Simulation summary

- hydroxylated wurtzite ZnO(0001), with 5.6 bridging OH per nm², surface Zn atom (bonded to 4 O; 1.3 Å below the adsorbate-free surface's top heavy atom; Zn-O 1.98 to 2.10 Å) beside the adsorbed product of the step OH* + AcOH → OAc* + H2O, coverage 0.92 per nm²: PBEsol ΔSCF on r2SCAN+rVV10 geometries (remark: the slab has an unscreened polarization field; the slab's own field lowers the top's lines by roughly 0.2 eV against the substrate's; its calibration, in a metal, may not carry over; the product may have lower forms) binding energy E$_{b}$ of the zinc 2p3/2 level with respect to the vacuum level of the surface without adsorbates (calibrated to one measured line) 1024.75 eV